[DFT-r2SCAN] amorphous InGaZnO4, O atom (bonded to 2 In and 1 Ga; 3.23 Å from the defect) at an O vacancy holding two H (charge +2; as one H on metal and a hydroxyl; the missing O was bonded to 2 In and 1 Zn; nearest metals In at 2.0 Å, In at 2.3 Å, Zn at 2.7 Å, Ga at 3.4 Å and Ga at 3.6 Å) (remark: not checked against measurements; a learned potential made the glass; the structure isn't a minimum in HSE06; without the cell's charged background, about 0.2 eV higher per unit of positive charge; with the core hole its sign may differ): initial-state O 1s binding-energy shift (relative to its element's mean in the defect-free film) = -0.47 eV, initial-state O 1s binding-energy shift (relative to the same atom without the defect) = 0.03 eV